rev-vdW-DF2 predicts that an interstitial W atom inside a free-standing 2H-WSe2 monolayer at +2% biaxial strain (remark: the same atoms are lower as another defect; not checked against measurements) has a binding energy of the free neutral atom to the sheet (positive if bound) of 4.36 eV.
r2SCAN+rVV10 gives an adatom of W on free-standing monolayer WS2 (2H) under 2% biaxial tension (remark: the same atoms are lower as another defect; not checked against measurements) a binding energy of the free neutral atom to the sheet (positive if bound) of 2.33 eV.